Computed values

r²SCAN predicts that the F_O defect (site 3 of 4) in Be₂La₂O₅ (space group C2/c) (1 out of 20) has a theoretical largest spacing between adjacent energy levels near the Fermi level of 4.463 eV and a theoretical electronic gap between occupied and empty levels of 0.000 eV.
r²SCAN gives a neutral Bi vacancy in PtPdAuBi (space group F-43m) (32-atom cell) (remark: doubtful) an average DOS within approximately ±0.4 eV of the Fermi level of 0.434 states/eV per atom.
r2SCAN+D3(BJ) gives NbSnTe₂SSe (space group Pm) a lattice parameter a of 6.461 angstrom, a cell length b of 3.668 angstrom, a unit-cell parameter c of 6.941 angstrom, a mass per unit volume of 5.839 g cm⁻³, a ⟨d_NN⟩ of 2.621 angstrom and an average S nearest-neighbor distance of 2.368 angstrom.
r²SCAN predicts that the W_Mo defect in cubic double perovskite Ba₂YMoO₆ (1 out of 4) has an average DOS within approximately ±0.4 eV of the Fermi level of 0.379 states/eV per atom.